Computed values

r2SCAN ΔSCF predicts that a hydroxyl's O at interstitial H (charge -1; with two electrons trapped on metals) in amorphous Ga-Zn oxide (Ga:Zn = 5:1) (remark: a learned potential made the glass; some sites may ionize in a larger cell; some sites aren't minima in HSE06; most sites include a lasting rearrangement of the glass) has an O 1s binding energy shift scatter (1σ, 36 sites) of 0.47 eV.
r2SCAN+rVV10 gives a surface In atom (bonded to 3 P, and to O of the adsorbate; 0.3 Å below the adsorbate-free surface's top heavy atom) beside reacted RuO4 (split into O3Ru (on In and P) and O (on In and P)) on bare, unpassivated (110) InP (coverage = 0.68/nm2) (remark: other products may be lower) a shortest In-P bond distance of 2.51 Å, a longest In–P bond length of 2.60 Å and an In(surface)-O(adsorbate) bond distance of 2.29 Å.
DFT-HSE06 predicts that Tc on Ga's site in beta-Ga2O3 (charge +1, spin 3/2, on the Ga site with 6 O at a mean 2.00 Å, about Cs symmetry, nucleus: Ga with 4 O at 1.82 to 1.86 Å, 3.38 Å from the atom with the most spin, mean of 2 alike, the higher in isotropic coupling's size of 2 such) (remark: the isotropic part lacks core polarization) has a Fermi contact term for ⁶⁹Ga of 16.7 MHz and a b(⁶⁹Ga) (axial hf term, A∥ = a + 2b) of 1.25 MHz.
RPBE gives RhAl (CsCl prototype), Σ3 (112)[1$\bar{1}$0] symmetric tilt grain boundary, Co on Rh site (1 solute atom per 0.87 nm²) (remark: not checked against measurements) a Rice-Wang change in work of separation per solute atom, solute left in its as-cleaved position (negative if embrittling) of 0.25 eV.
DD-r2SCAN predicts that Si on Hf's site next to Y on Hf's site in HfO2 (space group Pca21) (in its lowest form at each charge) (remark: not checked against measurements) has a minimum eigenvalue of the elastic dipole tensor P(q = -1), electron chemical potential at the VBM (positive for a defect that expands the host) of 8.5 eV, a middle eigenvalue of the elastic dipole tensor, charge state -1, E$_{F}$ at the valence band maximum (positive for lattice expansion) of 12.9 eV and a most positive principal value of the elastic dipole tensor for charge state -1, Fermi level pinned at the VBM (positive for an expansive defect) of 19.5 eV.
r2SCAN ΔSCF predicts that Si on C's site next to vanadium (V, which isn't a vacancy) on Si's site in 4H-SiC (space group P63mc) (4H polytype, charge +3, on the C site with 4 Si at 1.88 to 1.90 Å, atom: V with 5 C at 2.08 to 2.69 Å and 6 Si at 2.20 to 2.59 Å, part of the defect) (remark: such values missed their lab check, which had only other elements) has an initial-state part of the V 2p shift relative to vanadium (V, which isn't a vacancy) on Si's site at charge +1 of -0.61 eV.
one-shot HSE06 on r2SCAN+rVV10 orbitals and geometries predicts that a free-standing (101) film of 6 cation layers cut from tetragonal (P42/nmc) Hf0.5Zr0.5O2 (indexed on a 3.6 × 3.6 × 5.2 Å cell, Hf and Zr in alternate planes, bare, doped with 1 Be for Hf and 1 O vacancy per 45 Å² cell, dopants in the second cation layer) (remark: not checked against measurements; the doped film is only metastable) has an E$_{sol}$(Be) per Be, wurtzite BeO absorbed, monoclinic HfO$_{2}$ expelled of 1.240 eV per Be.
transition-state theory with Eckart tunneling on ωB97M-V//ωB97X-D3(BJ) predicts that gas-phase HCl activation by Ru(PF$_{3}$)$_{4}$ through oxidative addition to yield RuHCl(PF$_{3}$)$_{4}$ (remark: this method missed its lab check on rates; overstated, as the saddle lies below the reactants; may be far slower at low pressure) has a log10 of the per-collision reaction probability at 100 °C in the high-pressure limit of 0.0, a log10 of the per-collision reaction probability at 200 °C in the high-pressure limit of -0.1, a log10 of the per-collision reaction probability at 300 °C in the high-pressure limit of -0.4 and a log10 of the per-collision reaction probability at 400 °C in the high-pressure limit of -0.8.